| formula | symmetry | case | theory | remark | result |
|---|---|---|---|---|---|
| tetragonal TiSrO₃ | No. 140 | Os(Ti), charge +1, spin 3/2, about C1 symmetry, nucleus: O with 1 Os at 1.93 Å, 1 Ti at 2.05 Å and 2 Sr at 2.66 to 2.76 Å, 1.93 Å from the atom with the most spin, mean of 2 alike | PBEsol on HSE06 geometries | some of the distortion may be the host's own | isotropic ¹⁷O hyperfine coupling a -0.69 MHz; axial ¹⁷O hyperfine coupling b (A∥ = a + 2b) 4.10 MHz; quadrupole coupling eQVzz/h of ¹⁷O -3.45 MHz; net spin on the atom (in its Voronoi cell) 0.171 electrons |
| baddeleyite-type HfO₂ | - | Ti(Hf)-Al(Hf), charge 0, spin 1/2, about C1 symmetry, nucleus: O with 1 Al at 1.85 Å and 2 Hf at 2.03 to 2.13 Å, 2.68 Å from the atom with the most spin | r2SCAN on HSE06 geometries | a lower, rearranged state exists; in a test radical the isotropic part was over 25% off the all-electron value | isotropic ¹⁷O hyperfine coupling a -9.36 MHz; axial ¹⁷O hyperfine coupling b (A∥ = a + 2b) -8.19 MHz |
| HfSiO₄ | No. 141 | Si(Hf)-La(Hf), charge -2, spin 1/2, about C1 symmetry, nucleus: O with 2 Si at 1.64 to 1.71 Å and 1 La at 2.46 Å, 1.71 Å from the atom with the most spin | PBEsol on HSE06 geometries | - | isotropic ¹⁷O hyperfine coupling a -60.8 MHz; axial ¹⁷O hyperfine coupling b (A∥ = a + 2b) -5.66 MHz; quadrupole coupling eQVzz/h of ¹⁷O -5.69 MHz; net spin on the atom (in its Voronoi cell) 0.039 electrons |
| rutile GeO₂ | - | Co(Ge), charge 0, spin 1/2, about D2h symmetry, nucleus: O with 3 Ge at 1.87 to 1.94 Å, 4.3 Å from the atom with the most spin, mean of 2 alike | r2SCAN on HSE06 geometries | in a test radical the isotropic part was over 25% off the all-electron value | isotropic ¹⁷O hyperfine coupling a 0.77 MHz; axial ¹⁷O hyperfine coupling b (A∥ = a + 2b) 0.45 MHz |